GGA-PBEsol predicts that Cu4SSeTe2 (P3m1) (+1% biaxial strain in the (10-10) plane) has a density of states within about 0.2 eV of the Fermi level of 0.695 states/eV per atom, an energy relative to the unstrained cell of 0.827 meV/atom and a mean in-plane stress, positive in tension of 0.603 GPa.

WC predicts that Pd1 Sb3 Zr2 (No. 115) has a density of states within about 0.2 eV of the Fermi level of 0.548 states/eV per atom.

GGA-PBEsol predicts that Ir1 V1 (No. 141) has a density of states within about 0.2 eV of the Fermi level of 1.001 states/eV per atom, a mean Fermi velocity of 3.233 10⁵ m/s, a Drude plasma energy (mean over directions) of 5.405 eV, a Drude plasma energy (in the basal plane) of 5.408 eV, a Drude plasma energy (along c) of 5.400 eV and a resistivity times mean free path, ρλ (mean over directions) of 7.674 10⁻¹⁶ Ω m².

GGA-PBEsol predicts that Bi2 Ga3 In2 P3 (No. 160) (in the In2Ga3As3Bi2 lattice) has a density of states within about 0.2 eV of the Fermi level of 0.153 states/eV per atom.

r2SCAN+rVV10 gives O1 Sn4 (No. 221) a density of states within about 0.2 eV of the Fermi level of 0.296 states/eV per atom.

HSE gives Mo1 Zr2 (No. 164) a density of states within about 0.2 eV of the Fermi level of 0.954 states/eV per atom.

LDA gives Ga1 Li1 Mo1 Os1 (No. 216) a density of states within about 0.2 eV of the Fermi level of 0.136 states/eV per atom.

LDA predicts that Ga1 Pd8 (No. 139) has a density of states within about 0.2 eV of the Fermi level of 1.136 states/eV per atom.

LDA predicts that Ba1 Ga1 Sn2 Zn1 (No. 119) has a density of states within about 0.2 eV of the Fermi level of 0.240 states/eV per atom.

HSE gives Al3 Ir1 Mo3 Rh1 (No. 156) (remark: doubtful: the average over energy may be far from the value at the Fermi level itself, and can even change the other way) a density of states within about 0.2 eV of the Fermi level of 0.465 states/eV per atom.

HISS predicts that Lu1 Ni1 (No. 221) has a density of states within about 0.2 eV of the Fermi level of 0.432 states/eV per atom and a mean Fermi velocity of 9.715 10⁵ m/s.

r2SCAN+rVV10 predicts that TiRuSi (P-62m) (on the lattice of TiCoSi) has a density of states within about 0.2 eV of the Fermi level of 0.488 states/eV per atom.

SCAN+rVV10 gives Al4 Pd1 Si1 (No. 123) a density of states within about 0.2 eV of the Fermi level of 0.302 states/eV per atom.

r2SCAN-L predicts that Al3 Sc2 (No. 83) has a density of states within about 0.2 eV of the Fermi level of 0.608 states/eV per atom.

GGA-PBEsol gives Ag2B (P63/mmc) a density of states within about 0.2 eV of the Fermi level of 0.344 states/eV per atom, a shear modulus (Hill average) of 38.48 GPa, a Young's modulus (Hill average) of 105.0 GPa, an elastic constant C11 of 157.2 GPa, an elastic constant C12 of 95.32 GPa and an elastic constant C13 of 120.4 GPa.

HSE predicts that Na (No. 229) has a density of states within about 0.2 eV of the Fermi level of 0.406 states/eV per atom and a mean Fermi velocity of 12.20 10⁵ m/s.

GGA-PBEsol predicts that Ir1 Ru2 W1 (No. 63) has a density of states within about 0.2 eV of the Fermi level of 0.640 states/eV per atom, a shear modulus (Hill average) of 216.0 GPa, a Young's modulus (Hill average) of 539.9 GPa, a Poisson's ratio (Hill average) of 0.250, a longitudinal speed of sound in a polycrystal of 6.141 km/s and a transverse speed of sound in a polycrystal of 3.547 km/s.

MGGAC predicts that Al4 N2 P1 Sb1 (No. 6) (under uniaxial strain of +1.5% in the [001] direction, other dimensions fixed) has a density of states within about 0.2 eV of the Fermi level of 0.107 states/eV per atom.

r²SCAN predicts that Be1 Se2 (No. 12) (remark: doubtful) has a density of states within about 0.2 eV of the Fermi level of 0.162 states/eV per atom and a mean Fermi velocity of 5.115 10⁵ m/s.

r2SCAN+SOC gives C1 Ge3 Si2 (No. 156) (ε_biax = +1.6% in the (11-20) plane) a density of states within about 0.2 eV of the Fermi level of 0.062 states/eV per atom, an energy relative to the unstrained cell of 6.154 meV/atom and a mean in-plane stress, positive in tension of 3.315 GPa.

r2SCAN+SOC predicts that HfNbMo2C4 (Pmm2) has a density of states within about 0.2 eV of the Fermi level of 0.434 states/eV per atom.

LDA predicts that Nb1 Ta4 Ti1 (No. 216) (in the TiNbCr4 lattice) has a density of states within about 0.2 eV of the Fermi level of 0.786 states/eV per atom.

r²SCAN gives Au1 Ni1 Pd1 Sn2 (No. 156) (ε_biax = +1% in the (10-10) plane) a density of states within about 0.2 eV of the Fermi level of 0.369 states/eV per atom, an energy relative to the unstrained cell of 1.198 meV/atom and a mean in-plane stress, positive in tension of 1.177 GPa.

TASK gives Nb1 S2 Se2 Sn1 (No. 187) a density of states within about 0.2 eV of the Fermi level of 0.621 states/eV per atom.